Task: estimate the r2SCAN meta-GGA result for ZnCo₂In (space group #123).
Answer: bulk elastic modulus 166 GPa